Calculated properties

Formula	Space group	Functional	Result
Tl3Sc(PO4)2	P-3m1	r2SCAN	number of electrons in occupied 6s states per Tl atom 1.8; centre of gravity of the occupied Tl 6s states with respect to the top of the valence band -2.59 eV; number of electrons in occupied 6p states per Tl atom 0.6; centre of gravity of the occupied Tl 6p states with respect to the top of the valence band -3.16 eV; number of electrons in occupied 3d states per Sc atom 1.2; centre of gravity of the occupied Sc 3d states with respect to the top of the valence band -3.62 eV
Sr2La2CoFeO8	Pm	HSE06	calculated band gap 1.74 eV